[DFT (r2SCAN)] tetragonal ScFePt₆ (space group P4/mmm): states at the Fermi level per eV per atom of its element (Sc 3d) = 0.20, states at the Fermi level per eV per atom of its element (Fe 3d) = 0.35, states at the Fermi level per eV per atom of its element (Pt 5d) = 0.65
[DFT (r2SCAN)] orthorhombic La₂Pt₃Al₄Si₂ (space group Cmmm): states at the Fermi level per eV per atom of its element (La 5d) = 0.65, states at the Fermi level per eV per atom of its element (La 4f) = 0.079, states at the Fermi level per eV per atom of its element (Pt 5d) = 0.20, states at the Fermi level per eV per atom of its element (Al 3p) = 0.37, states at the Fermi level per eV per atom of its element (Si 3p) = 0.26
[DFT (r2SCAN)] tetragonal Ta₄CoGe (space group P4/mcc): states at the Fermi level per eV per atom of its element (Ta 5d) = 0.67, states at the Fermi level per eV per atom of its element (Co 3d) = 0.50, states at the Fermi level per eV per atom of its element (Ge 4s) = 0.013, states at the Fermi level per eV per atom of its element (Ge 4p) = 0.049
[DFT (r2SCAN)] triclinic Ni₂Ru₃Ir₆ (space group P1̄): states at the Fermi level per eV per atom of its element (Ni 3d) = 1.16, states at the Fermi level per eV per atom of its element (Ru 4d) = 1.06, states at the Fermi level per eV per atom of its element (Ir 5d) = 0.88
[DFT (r2SCAN)] Pd8Au2Sn (space group C2/m): states at the Fermi level per eV per atom of its element (Pd 4d) = 0.71, states at the Fermi level per eV per atom of its element (Au 5d) = 0.17, states at the Fermi level per eV per atom of its element (Sn 5s) = 0.090, states at the Fermi level per eV per atom of its element (Sn 5p) = 0.19
[DFT (r2SCAN)] orthorhombic Cu₈Au₄Ge (space group Pmm2): states at the Fermi level per eV per atom of its element (Cu 3d) = 0.11, states at the Fermi level per eV per atom of its element (Au 5d) = 0.087, states at the Fermi level per eV per atom of its element (Ge 4s) = 0.088, states at the Fermi level per eV per atom of its element (Ge 4p) = 0.61
[DFT (r2SCAN)] rhombohedral SrAu₉Sn₂ (space group R3̄m): states at the Fermi level per eV per atom of its element (Sr 4d) = 0.28, states at the Fermi level per eV per atom of its element (Au 5d) = 0.074, states at the Fermi level per eV per atom of its element (Sn 5s) = 0.090, states at the Fermi level per eV per atom of its element (Sn 5p) = 0.54
[DFT (r2SCAN)] NbV6W (space group Amm2): states at the Fermi level per eV per atom of its element (Nb 4d) = 0.75, states at the Fermi level per eV per atom of its element (V 3d) = 1.27, states at the Fermi level per eV per atom of its element (W 5d) = 0.50
[DFT (r2SCAN)] tetragonal TiCoNi₂ (space group I4/mmm): states at the Fermi level per eV per atom of its element (Ti 3d) = 0.38, states at the Fermi level per eV per atom of its element (Co 3d) = 0.35, states at the Fermi level per eV per atom of its element (Ni 3d) = 0.24
[DFT (r2SCAN)] triclinic Sr₅Bi₃O₁₂ (space group P1̄): states at the Fermi level per eV per atom of its element (Sr 4d) = 0.013, states at the Fermi level per eV per atom of its element (Bi 6s) = 0.21, states at the Fermi level per eV per atom of its element (Bi 6p) = 0.032, states at the Fermi level per eV per atom of its element (O 2p) = 0.16
[r2SCAN+rVV10] rhombohedral Ba₈IrPt₃ (space group R3̄m): states at the Fermi level per eV per atom of its element (Ba 5d) = 0.45, states at the Fermi level per eV per atom of its element (Ir 5d) = 0.091, states at the Fermi level per eV per atom of its element (Pt 5d) = 0.032
[r2SCAN+rVV10] La8SiTe4S3 (space group R-3m): states at the Fermi level per eV per atom of its element (La 5d) = 0.68, states at the Fermi level per eV per atom of its element (La 4f) = 0.13, states at the Fermi level per eV per atom of its element (Si 3p) = 0.13, states at the Fermi level per eV per atom of its element (Te 5s) = 0.002, states at the Fermi level per eV per atom of its element (Te 5p) = 0.078, states at the Fermi level per eV per atom of its element (S 3p) = 0.039
[DFT (r2SCAN)] orthorhombic HfTiTa₂B₄ (space group Pmm2): states at the Fermi level per eV per atom of its element (Hf 5d) = 0.70, states at the Fermi level per eV per atom of its element (Ti 3d) = 1.01, states at the Fermi level per eV per atom of its element (Ta 5d) = 0.57, states at the Fermi level per eV per atom of its element (B 2p) = 0.076
[DFT (r2SCAN)] hexagonal Ni₃Cu (space group P6₃/mmc): states at the Fermi level per eV per atom of its element (Ni 3d) = 0.82, states at the Fermi level per eV per atom of its element (Cu 3d) = 0.20
[DFT (r2SCAN)] orthorhombic LaRhGe₂ (space group Cmcm): states at the Fermi level per eV per atom of its element (La 5d) = 0.53, states at the Fermi level per eV per atom of its element (La 4f) = 0.080, states at the Fermi level per eV per atom of its element (Rh 4d) = 0.42, states at the Fermi level per eV per atom of its element (Ge 4s) = 0.033, states at the Fermi level per eV per atom of its element (Ge 4p) = 0.29
[DFT (r2SCAN)] orthorhombic SrMg₄Ga₂ (space group Cmmm): states at the Fermi level per eV per atom of its element (Sr 4d) = 0.45, states at the Fermi level per eV per atom of its element (Ga 4s) = 0.060, states at the Fermi level per eV per atom of its element (Ga 4p) = 0.58
[DFT (r2SCAN)] trigonal LaPdPt₂Si₂ (space group P3̄m1): states at the Fermi level per eV per atom of its element (La 5d) = 0.54, states at the Fermi level per eV per atom of its element (La 4f) = 0.050, states at the Fermi level per eV per atom of its element (Pd 4d) = 0.28, states at the Fermi level per eV per atom of its element (Pt 5d) = 0.28, states at the Fermi level per eV per atom of its element (Si 3p) = 0.28
[r2SCAN+rVV10] monoclinic SrLa₃P₄ (space group P2/c): states at the Fermi level per eV per atom of its element (Sr 4d) = 0.32, states at the Fermi level per eV per atom of its element (La 5d) = 0.19, states at the Fermi level per eV per atom of its element (La 4f) = 0.16, states at the Fermi level per eV per atom of its element (P 3p) = 1.22
[DFT (r2SCAN)] cubic TaNi₄Ag (space group F4̄3m): states at the Fermi level per eV per atom of its element (Ta 5d) = 0.47, states at the Fermi level per eV per atom of its element (Ni 3d) = 0.68, states at the Fermi level per eV per atom of its element (Ag 4d) = 0.048
[DFT (r2SCAN)] orthorhombic BaCo₁₀As₆ (space group Pnma): states at the Fermi level per eV per atom of its element (Ba 5d) = 0.20, states at the Fermi level per eV per atom of its element (Co 3d) = 0.55, states at the Fermi level per eV per atom of its element (As 4s) = 0.022, states at the Fermi level per eV per atom of its element (As 4p) = 0.23
[DFT (r2SCAN)] orthorhombic Cu₃AuIn (space group Imma): states at the Fermi level per eV per atom of its element (Cu 3d) = 0.084, states at the Fermi level per eV per atom of its element (Au 5d) = 0.080, states at the Fermi level per eV per atom of its element (In 5s) = 0.080, states at the Fermi level per eV per atom of its element (In 5p) = 0.46
[DFT (r2SCAN)] hexagonal La₃IrIn₅ (space group P6̄2m): states at the Fermi level per eV per atom of its element (La 5d) = 0.53, states at the Fermi level per eV per atom of its element (La 4f) = 0.057, states at the Fermi level per eV per atom of its element (Ir 5d) = 0.35, states at the Fermi level per eV per atom of its element (In 5s) = 0.030, states at the Fermi level per eV per atom of its element (In 5p) = 0.33
[DFT (r2SCAN)] hexagonal HoRu₃B₂ (space group P6/mmm): states at the Fermi level per eV per atom of its element (Ho 5d) = 0.14, states at the Fermi level per eV per atom of its element (Ru 4d) = 1.01, states at the Fermi level per eV per atom of its element (B 2p) = 0.13
[DFT (r2SCAN)] monoclinic NbMoSi₄ (space group P2): states at the Fermi level per eV per atom of its element (Nb 4d) = 0.64, states at the Fermi level per eV per atom of its element (Mo 4d) = 0.66, states at the Fermi level per eV per atom of its element (Si 3p) = 0.058